CeB2C (R-3m) | DFT-r2SCAN | B0: 156 GPa
Mn5O9F (P1, #1) | r2SCAN+U+rVV10 | B0: 75 GPa
Li4FeN2 (P-1) | DFT-r2SCAN | B0: 50 GPa
Y2Ir2Si2C (C2/m) | DFT-r2SCAN | B0: 151 GPa
RhAuZn2 (P4/mmm, #123) | DFT-r2SCAN | B0: 169 GPa
SrTa4S8 (P-1, #2) | r2SCAN+rVV10 | B0: 65 GPa
Ti10CoSnSb4 (I422, #97) | DFT-r2SCAN | B0: 126 GPa
La2IrPd3Ga4 (P-4m2, #115) | DFT-r2SCAN | B0: 115 GPa
Mg2Ag3In (P-3m1) | DFT-r2SCAN | B0: 77 GPa
(NH4)2Nd2(CO3)(C2O4)3·2H2O (P-1, #2) | r2SCAN+rVV10 | B0: 39 GPa
NdIr2 (Fd-3m, #227) | DFT-r2SCAN | B0: 200 GPa
Y3AuAl3 (C2/m, #12) | DFT-r2SCAN | B0: 77 GPa
V4Mo4Cr (I4/mmm, #139) | DFT-r2SCAN | B0: 211 GPa
Dy2Ni2Sn (P4/mbm, #127) | DFT-r2SCAN | B0: 95 GPa
Gd3AuO6 (P-1, #2) | DFT-r2SCAN | B0: 145 GPa
AgAl5S8 (F-43m, #216) | DFT-r2SCAN | B0: 92 GPa